Simulation summary

1. CdGa2S3Se (space group P1): r2SCAN (remark: without LO-TO splitting) highest Γ-point phonon frequency 355 cm^-1
2. ZrTe2S6 (space group C2/m): rVV10 (remark: without LO-TO splitting) highest Γ-point phonon frequency 296 cm^-1
3. Rb4NaH5 (space group R-3m): HSE06 (remark: without LO-TO splitting) highest Γ-point phonon frequency 782 cm^-1
4. Li2TeIBr5 (space group Cm), +2% [100] uniaxial strain: HSE06+D3 (remark: without LO-TO splitting) highest Γ-point phonon frequency 261 cm^-1
5. Hf2AlSi2 (space group Immm), (010) in-plane biaxial strain of +0.8%: PET-MAD-S 1.6 (machine-learned potential) (remark: without LO-TO splitting) highest Γ-point phonon frequency 452 cm^-1
6. AuCu (space group R-3m): PET-OMAD-S (machine-learned potential) (remark: without LO-TO splitting) highest Γ-point phonon frequency 218 cm^-1
7. HfIr2Ga (space group I4/mmm), (001) in-plane biaxial strain of -1.6%: PBEsol (remark: without LO-TO splitting) highest Γ-point phonon frequency 208 cm^-1
8. RbCdIrH6 (space group F-43m): PBEsol (remark: without LO-TO splitting) highest Γ-point phonon frequency 2014 cm^-1
9. LiPd2Sn (space group Fm-3m), in the ZrPd2Sn lattice: BEEF-vdW (remark: doubtful: the pseudopotential, basis or grid may have caused an error; without LO-TO splitting) highest Γ-point phonon frequency 195 cm^-1
10. Cu2PS4 (space group I-42m), (001) in-plane biaxial strain of +1.2%: r2SCAN (remark: without LO-TO splitting) highest Γ-point phonon frequency 521 cm^-1
11. PtAu2Zn3 (space group P4/mmm), in the NiAu2Zn3 lattice: r2SCAN (remark: without LO-TO splitting) highest Γ-point phonon frequency 205 cm^-1
12. SnO (space group Pmn2_1): LDA (remark: without LO-TO splitting) highest Γ-point phonon frequency 480 cm^-1